monoclinic TiNbCN (C2/m) by PET-MAD-S 1.6 (machine-learned potential) (remark: without LO-TO splitting) → highest Γ-point phonon frequency 660 cm^-1